We ran optB86b-vdW on monoclinic InAl₁₅As₁₆S₄₈ (#8) and found that its density is 3.13 g/cm³ and its energy above competing phases is 45 meV/atom.
We ran evGW0 on ScAl3N4 (Cm) and found that its computed band gap is 5.62 eV.
We ran the study of a defect (r2SCAN, against HSE06's band edges, with one trapped carrier's self-interaction removed) on substitutional As on the Se site (AsSe) in cubic Zn₃BeSe₄ (#215) and found that its defect's formation energy in mid-gap, under the growth that favours it is 0.36 eV.
When tetragonal Zn₂SiTe₄ (#82) is calculated with hybrid DFT (HSE06), the computed band gap is 1.62 eV.
When monoclinic SrCaNi (#11) is calculated with r2SCAN+rVV10, the largest atomic moment is 0.21 μB, the magnetisation is 0.00 T, the size of the spin polarisation at Fermi level is 0.00 % and the lead of parallel spins over the best other order is -6 meV per magnetic atom.
We ran RPBE on a (1 1 0)-oriented Heusler Co₂FeGe surface (remark: on (110), O next to Fe, H to Co) and found that its barrier to splitting gaseous H2O in RPBE is 0.57 eV, its barrier to splitting adsorbed H2O in RPBE is 0.76 eV and its transition-state energy for splitting H2O in RPBE is 0.573 eV.
When triclinic Mg₇GeSb₈F₄₀ (#1) is calculated with DFT (r2SCAN), the bulk modulus is 41 GPa.
We ran r2SCAN, from the Fermi surface on monoclinic Ni₄GeSi₃ (#11) and found that its mean plasma frequency is 5.22 eV.
When Mg3Al14O24 (Cm) is calculated with hybrid DFT (HSE06), the volume is 9.3 Å³ per atom.
We ran DFT (r2SCAN) on orthorhombic BaCuScS₃ (#63) and found that its formation energy is -1.89 eV per atom.
We ran DFT (r2SCAN) on rhombohedral Ti₅CO₂N₂ (#166) and found that its volume is 9.8 Å³ per atom.
When C5H9ON (P21/c) is calculated with r2SCAN+rVV10, the hole self-trapping energy is 0.342 eV and the depth of the self-trapped hole's level is 1.49 eV.
When Y2Bi2As2Se3 (P-3m1) is calculated with hybrid DFT (HSE06), the computed least direct gap is 1.56 eV.
When tetragonal LaMn₂Si₂ (#139) (spin-unpolarized) is calculated with DFT (r2SCAN), the density is 6.03 g/cm³, the cohesive energy is 4.21 eV/atom and the states at Fermi level is 1.333 per eV per atom.
We ran DFT (r2SCAN) on RhSn6Ir3S6 (R-3) and found that its bulk modulus is 111 GPa.
When Hg2SiS4 (I-4) is calculated with r2SCAN+rVV10, the density is 5.84 g/cm³, the energy above competing phases is 7 meV/atom and the cohesive energy is 3.09 eV/atom.
We ran DFT (r2SCAN) on Sn2(BF4)F3 (P21/c) and found that its electronic permittivity by r2SCAN is 2.71.
We ran DFT (r2SCAN) on a (0 0 1)-oriented tetragonal Ti₂TaMo₂ surface (#139) and found that its work function is 3.29 eV.
We ran DFT (r2SCAN) on a (1 1 1)-oriented triclinic Ag₂C₃Se₃ surface (#2) and found that its surface energy is 0.13 J/m².
When tetragonal PtGaO₄ (#109) is calculated with DFT (r2SCAN), the elongation of the equilibrium shape is 1.34, the flatness of the equilibrium shape is 1, the share of the equilibrium shape on its main form of face is 49 %, the mean surface energy of the equilibrium shape is 1.46 J/m², the formation energy of a 5 nm particle is -1.026 eV per atom and the sphericity of the equilibrium shape is 0.92.
When a (112̄1)-oriented hexagonal Sc₃CuAl₃Si₂ surface (#189) is calculated with the study of adsorption in HSE06 (starting from r2SCAN's structures), the adsorption energy of CH3 by HSE06 is -0.14 eV.
We ran hybrid DFT (HSE06) on monoclinic Mg₂Si₂As₃P (#5) and found that its formation energy is -0.42 eV per atom.
We ran DFT (r2SCAN) on the (023) surface of MoTc2B (Cmcm) and found that its surface energy is 3.27 J/m².
When a (112̄0)-oriented hexagonal BaPt₅ surface (#191) is calculated with DFT (r2SCAN), the surface energy is 1.50 J/m².
When rhombohedral GaAl₇O₁₂ (#148) is calculated with DFT (r2SCAN), the shear modulus is 155 GPa and the Young's modulus is 386 GPa.
We ran DFT (r2SCAN) on tetragonal SrCuSeF (#129) and found that its shear modulus is 29 GPa and its Young's modulus is 75 GPa.
When orthorhombic RuN₂ (#58) is calculated with DFT (r2SCAN), the shear modulus is 180 GPa and the Young's modulus is 453 GPa.
When monoclinic AgSn₂As₃ (#9) is calculated with DFT (r2SCAN), the density is 5.68 g/cm³, the energy above competing phases is 10 meV/atom, the cohesive energy is 3.04 eV/atom and the states at Fermi level is 0.02 per eV per atom.
When monoclinic K₂Cd₂O₃ (#14) is calculated with DFT (r2SCAN), the bulk modulus is 54 GPa.
When orthorhombic Al₂Mo₃O₁₂ (#60) is calculated with r2SCAN+U, the elongation of the equilibrium shape is 1.14, the flatness of the equilibrium shape is 1.3, the share of the equilibrium shape on its main form of face is 43 %, the mean surface energy of the equilibrium shape is 0.47 J/m², the formation energy of a 5 nm particle is -2.302 eV per atom and the sphericity of the equilibrium shape is 0.84.
We ran DFT (r2SCAN) on tetragonal Mo₄Cr₃ (#139) (spin-unpolarized) and found that its density is 9.21 g/cm³, its cohesive energy is 4.51 eV/atom and its states at Fermi level is 0.656 per eV per atom.
When tetragonal Cu₁₆GaB₁₅Se₃₂ (#82) is calculated with r2SCANh, the volume is 17.1 Å³ per atom.